Simulation summary

Task: estimate the HSE result for Mg4ZnHgAs4 in P3m1 (1 + 1 superlattice).
Answer: calculated VBM–CBM gap 0.63 eV